| crystal | symmetry | system | theory | cell volume per atom [Å^3/atom] |
|---|---|---|---|---|
| Ga<sub>5</sub>P<sub>2</sub>As<sub>2</sub>Sb | R3m | +0.5% biaxial strain in the (10-10) plane | PET-OMAD-S (machine-learned potential) | 22.8 |